Simulation summary

Task: estimate the DFT-PBEsol result for trigonal Al$_3$PBi$_2$ in No. 156 (remark: metallic, and in good metals electrons carry most of the heat; the lattice part leaves out scattering by electrons, so may be too high).
Answer: lowest Γ-point phonon frequency excluding acoustic modes (imaginary reported as negative) 29.73 cm^-1, κ$_l$,avg (300 K) 9.116 W/m-K, in-plane (⊥ c) lattice thermal conductivity at 300 K 9.773 W/m-K, lattice thermal conductivity κ$_L$ along c at 300 K 7.802 W/m-K and κ$_l$,avg (300 K, no isotope scattering) 9.116 W/m-K